Calculated properties

When FeO6ScTe (P4_2nm, No. 102) is calculated with r²SCAN+U shifted to the HSE06 gap, the long-wavelength index of refraction is 2.05, the ε_∞ is 4.22, the index of refraction n for 589 nm light is 2.12, the long-wavelength birefringence is 0.104, the birefringence at 589 nm is 0.108 and the Abbe number is 23.
We ran r²SCAN+U shifted to the HSE06 gap on DyFe6O34P8Rb7 (P-1, No. 2) and found that its long-wavelength index of refraction is 1.70, its ε_∞ is 2.89, its index of refraction n for 589 nm light is 1.73, its long-wavelength birefringence is 0.040, its birefringence at 589 nm is 0.051 and its Abbe number is 26.
When Cr8O21 (P-1, No. 2) is calculated with r²SCAN+U shifted to the HSE06 gap, the long-wavelength index of refraction is 2.23, the ε_∞ is 4.99, the index of refraction n for 589 nm light is 2.40, the long-wavelength birefringence is 0.084, the birefringence at 589 nm is 0.096 and the direct optical absorption onset E_onset at 1 μm⁻¹ is 2.69 eV.
When Sr2LaInTe4 (P2/m) is calculated with r²SCAN+rVV10 shifted to the HSE06 gap, the long-wavelength index of refraction is 2.79, the ε_∞ is 7.77, the index of refraction n for 589 nm light is 3.34, the long-wavelength birefringence is 0.157, the birefringence at 589 nm is 0.616 and the direct optical absorption onset E_onset at 1 μm⁻¹ is 1.85 eV.
When Cl8Co2RbSn (R-3, No. 148) is calculated with r²SCAN+U+rVV10 shifted to the HSE06 gap, the long-wavelength index of refraction is 1.93, the ε_∞ is 3.74, the index of refraction n for 589 nm light is 2.08, the long-wavelength birefringence is 0.019, the birefringence at 589 nm is 0.028 and the direct optical absorption onset E_onset at 1 μm⁻¹ is 2.33 eV.
When MgMnSnO4 (Imma) is calculated with r²SCAN+U shifted to the HSE06 gap, the long-wavelength index of refraction is 1.86, the ε_∞ is 3.47, the index of refraction n for 589 nm light is 1.90, the long-wavelength birefringence is 0.032, the birefringence at 589 nm is 0.034 and the direct optical absorption onset E_onset at 1 μm⁻¹ is 3.45 eV.
When CsAgHfSe3 (P21/m) is calculated with r²SCAN+rVV10 shifted to the HSE06 gap, the long-wavelength index of refraction is 2.58, the ε_∞ is 6.66, the index of refraction n for 589 nm light is 2.89, the long-wavelength birefringence is 0.237, the birefringence at 589 nm is 0.437 and the direct optical absorption onset E_onset at 1 μm⁻¹ is 1.78 eV.
We ran r²SCAN+rVV10 shifted to the HSE06 gap on C5H10N2O8Zn (P-1, No. 2) and found that its long-wavelength index of refraction is 1.64, its ε_∞ is 2.69, its index of refraction n for 589 nm light is 1.66, its long-wavelength birefringence is 0.267, its birefringence at 589 nm is 0.295 and its Abbe number is 34.